| formula | system | method | remark | energy barrier for moving the defect-free domain wall over the same wall area [eV] |
|---|---|---|---|---|
| Mg impurity replacing Hf at the 180° DW on (010) in the polar o-phase (Pca2_1) of HfO$_2$ | tetragonal motif maintained across the boundary, polar layers not offset, defect with charge -2 at (0, 0, 0) in the paraelectric parent cell, 53 Å² of boundary per defect, boundary motion via O ions shifting inside their own cation tetrahedra | HSE06 on r2SCAN+rVV10 geometries | not checked against measurements | 0.254 |
| Fe dopant on the Zn sublattice at the (21$\bar{3}$0)-plane 180° domain wall in wurtzite ZnO | IDB* inversion domain boundary, kinks every 2½ unit cells, wall step by motion of these kinks, defect charge +1, 1 defect per 89 Å² of wall | LDA on r2SCAN+rVV10 geometries | not checked against measurements | 0.524 |